Simulation summary

TiPt2Te2Se4, sheet by revPBE (remark: doubtful: it includes the strain energy of another functional's geometry) -> E_f -0.53 eV per atom
monoclinic NaOH (P21/m), (010) surface, 10.1 Å film by PBE+D3(BJ) (remark: doubtful: it includes the strain energy of another functional's geometry) -> surface energy 0.61 J m⁻²